Crystal; Symmetry; Case; Method; Result
PdSe2; Pa-3; Pb substituting for Pd, 1 in 8; PET-OMAD-S (machine-learned potential); ΔE_sub 0.86 eV
TiCaSb2; R-3m; Hf_Ti defect, 25% Hf; DFT (PBEsol); density of states N(E) averaged over approximately E_F ± 0.4 eV 0.441 states/eV per atom